Calculated properties

* FeCo2Pd5 in Pm: EAM (force field) Voigt–Reuss–Hill shear modulus 57.42 GPa, Young's modulus (Voigt–Reuss–Hill average) 156.8 GPa, frequency of the highest optical mode at Γ in the computed cell 249.1 cm⁻¹
* Sb2Se2Te in R-3m, no. 166: r²SCAN+D3(BJ) average electron effective mass 0.11 mₑ
* Al4BSbAs4 in Imm2, no. 44: SevenNet-0 (machine-learned potential) Voigt–Reuss–Hill shear modulus 30.45 GPa, Young's modulus (Voigt–Reuss–Hill average) 79.62 GPa, frequency of the highest optical mode at Γ in the computed cell 554.2 cm⁻¹, mixing energy relative to Al4BSb5 and Al4BAs5 in the Imm2 structure -22.76 meV per atom, Poisson's ratio ν_H in the Hill approximation 0.308, empirically estimated Vickers hardness 4.597 GPa
* HfTiNbN3(010) surface in Imm2, no. 44, 6.5 Å thin film: DFT-PBE work function φ 2.54 eV
* HgGeSb2(11-20) surface in R3m, no. 160, 9.0 Å thin film: DFT-PBEsol average nearest-neighbour interatomic distance 2.655 Å, distance between the top and bottom atomic planes of the slab 7.936 Å, shortest nearest-neighbor distance 2.571 Å
* BaMgGe(100) surface in P4/nmm, no. 129, 11.6 Å thin film: DFT-PBEsol work function φ 2.99 eV
* GaAlO3(0001) surface in R-3, no. 148, 17.9 Å thin film: WC CBM depth below vacuum 3.09 eV
* Ba4BiSb in I4mm, no. 107: LAK near-Fermi-level density of states (DOS, window half-width ≈ 0.4 eV) 0.515 states/eV per atom
* rutile chromium dioxide, scandium substituting for chromium, substituted fraction x = 1/8: DFT-r2SCAN lattice constant a 4.467 Å, lattice constant c 2.939 Å, mean distance between the dopant and its 6 nearest neighbours 2.048 Å, volume change per atom 2.962 %
* SnGeC2Si8 in Cm, no. 8: PET-OMat-S (machine-learned potential) formation enthalpy 0.31 eV/atom
* ordered Si0.5Ge0.5(010) surface in Cm, no. 8, 7.9 Å layer with hydrogen surface passivation: DFT-PBE CBM depth below vacuum 3.44 eV
* HfZrNb2O8 in I-42m, no. 121: DFT-PBEsol volume 10.6 Å3/atom